the Σ53 (950)[001] symmetric tilt grain boundary in fcc Cu was studied in DFT-PBEsol (remark: not checked against measurements), where its work of separation equals 3.00 J/m².

Within RPBE, the Σ41 (540)[001] symmetric tilt grain boundary in fcc Ag (remark: not checked against measurements; a lower structure may exist; may depend on the cell's size) is found to have a work of separation of 1.12 J/m².